Calculated properties

With HSE06, we obtain for PbCrF4 (C2/m) a net magnetic moment of 0.67 μB/atom.
Calculations on Al8Fe4La (I4/mmm, #139) (FM state) with r²SCAN yield a net magnetic moment of 0.58 μB/atom.